Calculated properties

crystal	case	theory	remark	result
BaTiO3 (perovskite, 8 f.u. cell, 1 C in place of Ti)	fully relaxed, space group R3m, pseudocubic a ≤ b ≤ c, single-domain response at constant strain, 0 K	r2SCAN+rVV10 with PBEsol's Born charges and ε∞	this method missed its lab check; functionals give different forms of the perovskite cell; the cell is polar, so this may be a frozen ferroelectric's response	average static permittivity ⟨εs⟩ 42.4; static dielectric constant along a 42.4; b-axis static dielectric constant 42.4; εc(0) 42.4
zinc-doped ZrO2, monoclinic P21/c polymorph, 3.12% cation-site substitution, 1.56% of O sites vacant as compensation	in-plane lattice fixed to the polar phase's (001) plane at +2% biaxial strain, most stable orientation of this phase, one Zr31ZnO63 special quasirandom structure	r2SCAN	not checked against measurements	mean static dielectric constant at fixed strain 19.9; out-of-plane static dielectric constant at constant strain, long and twofold axes lying in the film plane 22.2; average high-frequency dielectric constant ε∞ 4.79; smallest principal static relative permittivity, strain-clamped 16.9; intermediate principal static κ at fixed strain 20.5; largest principal static εr at constant strain 22.3
(Sc, V) co-doped monoclinic HfO2 (P21/c) with 6.25% Sc and 6.25% V on the cation sites	stress-free, Hf28Sc2V2O64 SQS supercell, one configuration	LDA	-	mean static dielectric constant at fixed strain 20.7; smallest principal static relative permittivity, strain-clamped 15.3; intermediate principal static κ at fixed strain 22.5; largest principal static εr at constant strain 24.3
polar orthorhombic (Pca21) ZrO2 with Ga on 12.5% of the cation sites and compensating vacancies on 3.12% of the O sites	(111) film at 0% biaxial strain, one quasi-random Zr28Ga4O62 cell	PBEsol	not checked against measurements; the polar phase is strongly distorted	mean static dielectric constant at fixed strain 32.7; low-frequency dielectric constant along the growth direction at constant strain 38.2; average high-frequency dielectric constant ε∞ 5.31; static dielectric tensor component ε11 at fixed strain, with 1 along the long axis a 21.7; strain-clamped static dielectric constant εbb 31.5; static dielectric constant parallel to the polarization axis c at constant strain 44.8
anatase TiO2 with 4 V for Ti and 1 Ti vacancy in 12 formula units	lowest arrangement found, stress-free, space group P1, the ideal anatase cell's axes a ≤ b, single domain at 0 K and fixed strain	r2SCAN+rVV10 with PBEsol's Born charges and ε∞	this method missed its lab check; the cell is polar, so this may be a frozen ferroelectric's response	average static permittivity ⟨εs⟩ 46.7; static dielectric constant along a 68.7; b-axis static dielectric constant 45.9; εc(0) 25.6
P42/nmc-phase Hf0.5Zr0.5O2 whose cation sites are 6.25% Li and whose O sites are 4.69% vacant, the vacancies compensating the dopant	stress-free, Hf15Zr15Li2O61 SQS supercell, one configuration	r2SCAN+rVV10	this method missed its lab check; the tetragonal cell is distorted, and is tetragonal only on average; the cell is held, and may deform if free; nearer to cubic than to tetragonal	mean static dielectric constant at fixed strain 36.7; smallest principal static relative permittivity, strain-clamped 30.3; intermediate principal static κ at fixed strain 34.7; largest principal static εr at constant strain 45.0
Pca2₁ ZrO2 with 3.12% Sc on cation sites and 1.56% H on anion sites	stress-free, Zr31ScO63H SQS supercell, one configuration	r2SCAN	-	mean static dielectric constant at fixed strain 25.5; static dielectric tensor component ε11 at fixed strain, with 1 along the long axis a 21.6; strain-clamped static dielectric constant εbb 27.3; static dielectric constant parallel to the polarization axis c at constant strain 27.5
Pca2₁ HfO2 with 6.25% La on cation sites and 3.12% H on anion sites	stress-free, Hf30La2O62H2 SQS supercell, one configuration	r2SCAN+rVV10	-	mean static dielectric constant at fixed strain 21.3; static dielectric tensor component ε11 at fixed strain, with 1 along the long axis a 19.0; strain-clamped static dielectric constant εbb 22.6; static dielectric constant parallel to the polarization axis c at constant strain 22.3
rutile TiO2 with 1 Pb for Ti and 2 interstitial H in 16 formula units	lowest arrangement found, stress-free, space group P1, the ideal rutile cell's axes a ≤ b, single domain at 0 K and fixed strain	LDA	the same calculation in r2SCAN+rVV10 missed its lab check; the rutile cell can't hold a distortion that may lower it; the gap is narrow, which makes responses unsure; undoped rutile TiO2 comes out much too soft	average static permittivity ⟨εs⟩ 117; static dielectric constant along a 99.4; b-axis static dielectric constant 99.7; εc(0) 151
tetragonal (P42/nmc) Hf0.25Zr0.75O2 with Ti on 6.25% of the cation sites	stress-free, one quasi-random Zr23Hf7Ti2O64 cell	r2SCAN+rVV10	this method missed its lab check; the cell is held, and may deform if free	mean static dielectric constant at fixed strain 55.9; smallest principal static relative permittivity, strain-clamped 18.5; intermediate principal static κ at fixed strain 70.5; largest principal static εr at constant strain 78.6
perovskite SrZrO3 with 1 Mg for Zr and 2 Nb for Zr in 8 formula units	lowest arrangement found, stress-free, space group P-1, pseudocubic axes a ≤ b ≤ c, single domain at 0 K and fixed strain	PBEsol	the same calculation in r2SCAN+rVV10 missed its lab check	average static permittivity ⟨εs⟩ 47.1; static dielectric constant along a 49.3; b-axis static dielectric constant 48.8; εc(0) 43.1
silver-doped Hf0.5Zr0.5O2, monoclinic P21/c polymorph, 6.25% cation-site substitution, 4.69% of O sites vacant as compensation	stress-free, Hf15Zr15Ag2O61 SQS supercell, one configuration	HSE06	-	mean static dielectric constant at fixed strain 17.6; smallest principal static relative permittivity, strain-clamped 15.4; intermediate principal static κ at fixed strain 18.4; largest principal static εr at constant strain 19.1
sodium-doped Hf0.5Zr0.5O2, monoclinic P21/c polymorph, 6.25% cation-site substitution, 4.69% of O sites vacant as compensation	stress-free, Hf15Zr15Na2O61 SQS supercell, one configuration	PBEsol	-	mean static dielectric constant at fixed strain 18.5; smallest principal static relative permittivity, strain-clamped 15.8; intermediate principal static κ at fixed strain 19.4; largest principal static εr at constant strain 20.2
monoclinic (P21/c) ZrO2 with Al on 6.25% of the cation sites and H on 3.12% of the anion sites	stress-free, one quasi-random Zr30Al2O62H2 cell	HSE06	-	mean static dielectric constant at fixed strain 18.8; smallest principal static relative permittivity, strain-clamped 16.0; intermediate principal static κ at fixed strain 19.2; largest principal static εr at constant strain 21.1
a (101) superlattice of rutile TiO2 and ZrO2	2 and 2 cation planes in turn, stress-free, space group P21/c, the ideal rutile cell's axes, single domain at 0 K and fixed strain	LDA	the same calculation in r2SCAN+rVV10 missed its lab check; undoped rutile TiO2 comes out much too soft	average static permittivity ⟨εs⟩ 74.0; zero-frequency relative permittivity along the layer normal 58.9; static dielectric constant along a 56.4; b-axis static dielectric constant 98.1; εc(0) 67.4
perovskite SrHfO3 with 1 Zn for Sr in 8 formula units	stress-free, space group Pm, pseudocubic axes a ≤ b ≤ c, single domain at 0 K and fixed strain	r2SCAN+rVV10 with PBEsol's Born charges and ε∞	this method missed its lab check	average static permittivity ⟨εs⟩ 25.0; static dielectric constant along a 25.1; b-axis static dielectric constant 25.1; εc(0) 24.7
praseodymium-doped Hf0.5Zr0.5O2, monoclinic P21/c polymorph, 6.25% cation-site substitution, 1.56% of O sites vacant as compensation	stress-free, Hf15Zr15Pr2O63 SQS supercell, one configuration	r2SCAN	-	mean static dielectric constant at fixed strain 19.2; smallest principal static relative permittivity, strain-clamped 16.0; intermediate principal static κ at fixed strain 20.0; largest principal static εr at constant strain 21.6
(Y, W) co-doped monoclinic HfO2 (P21/c) with 6.25% Y and 3.12% W on the cation sites	stress-free, Hf29Y2WO64 SQS supercell, one configuration	r2SCAN	-	mean static dielectric constant at fixed strain 18.4; smallest principal static relative permittivity, strain-clamped 14.9; intermediate principal static κ at fixed strain 19.1; largest principal static εr at constant strain 21.1